{"compound": "PbCdSeTe", "space_group": "R3m", "method": "SevenNet-0 (machine-learned potential)", "wavenumber of the lowest-lying optical phonon at the Brillouin zone centre (negative if imaginary) [cm^-1]": 46.53}
{"compound": "InAlO₃", "space_group": "R3c, No. 161", "method": "DFT-PBEsol", "wavenumber of the lowest-lying optical phonon at the Brillouin zone centre (negative if imaginary) [cm^-1]": 144.8, "average electronic part of the relative permittivity": 4.213}
{"compound": "CoCu2", "space_group": "P-3m1", "method": "MACE-MPA-0 (machine-learned potential)", "wavenumber of the lowest-lying optical phonon at the Brillouin zone centre (negative if imaginary) [cm^-1]": 94.82}
{"compound": "CoCuSbAs", "space_group": "P3m1, No. 156", "method": "DFT-PBEsol", "wavenumber of the lowest-lying optical phonon at the Brillouin zone centre (negative if imaginary) [cm^-1]": 107.4}
{"compound": "Ga₄AlSb₅", "space_group": "Imm2, No. 44", "method": "DFT-PBE", "wavenumber of the lowest-lying optical phonon at the Brillouin zone centre (negative if imaginary) [cm^-1]": 31.89}
{"compound": "Sn2GeSe6", "space_group": "C2/m", "method": "PET-OMat-S+D3(BJ) (machine-learned potential)", "wavenumber of the lowest-lying optical phonon at the Brillouin zone centre (negative if imaginary) [cm^-1]": 50.68}
{"compound": "NbVO₅", "space_group": "Pmn2₁, No. 31", "method": "DFT-PBE", "wavenumber of the lowest-lying optical phonon at the Brillouin zone centre (negative if imaginary) [cm^-1]": 40.75}
{"compound": "InGaAlAs₃", "space_group": "P3m1, No. 156", "method": "PET-OMAD-S (machine-learned potential)", "wavenumber of the lowest-lying optical phonon at the Brillouin zone centre (negative if imaginary) [cm^-1]": 40.75}
{"compound": "Ni₂GeSi", "space_group": "Pmn2₁, No. 31", "method": "PET-OMat-S (machine-learned potential)", "wavenumber of the lowest-lying optical phonon at the Brillouin zone centre (negative if imaginary) [cm^-1]": 122.2}
{"compound": "BiSb₃Se₃Te₃", "space_group": "Cm, No. 8", "method": "PET-OMAD-S+D3(BJ) (machine-learned potential)", "wavenumber of the lowest-lying optical phonon at the Brillouin zone centre (negative if imaginary) [cm^-1]": 34.50}
{"compound": "MgSn5O6", "space_group": "Pmm2", "method": "rVV10", "wavenumber of the lowest-lying optical phonon at the Brillouin zone centre (negative if imaginary) [cm^-1]": 48.37}
{"compound": "OsRuAl₄", "space_group": "C2/m, No. 12", "method": "DFT-PBEsol", "wavenumber of the lowest-lying optical phonon at the Brillouin zone centre (negative if imaginary) [cm^-1]": 131.8}
{"compound": "SnGe₂SeTe₂", "space_group": "P3m1, No. 156", "method": "DFT-PBE", "wavenumber of the lowest-lying optical phonon at the Brillouin zone centre (negative if imaginary) [cm^-1]": 49.06}
{"compound": "Sc₂TaNbN₄", "space_group": "P-6m2, No. 187", "method": "DFT-PBE", "wavenumber of the lowest-lying optical phonon at the Brillouin zone centre (negative if imaginary) [cm^-1]": 114.0}
{"compound": "BiSbBr₆", "space_group": "R3, No. 146", "method": "optB88-vdW", "wavenumber of the lowest-lying optical phonon at the Brillouin zone centre (negative if imaginary) [cm^-1]": 38.94}